Task: estimate the r²SCAN result for an O vacancy near the interface of GeO2 on Ge(001) (2.5 Å into the amorphous GeO2 from interface 2, at a site bonded to 2 Ge) (remark: one site in one model; shallow levels aren't counted).
Answer: stable charge across the gap of Ge 0.00 e